Computed values

Na3H2F (I4/mmm) was studied in GGA-PBEsol, where its max. Γ phonon freq. (computed cell) equals 875.9 1/cm. Within MS-B86bl, Cl2Cs2K2O (I4/mmm) is found to have a calculated band gap of 1.9 eV. Within PET-OMAD-S (machine-learned potential), CuIrSc2 (Fm-3m) (remark: without LO-TO splitting) is found to have a highest optical phonon frequency at Γ of 270 1/cm. Be3SeTe5Zn3 (P3m1) was studied in B3LYP, where its calculated minimum direct band gap equals 2.289 eV.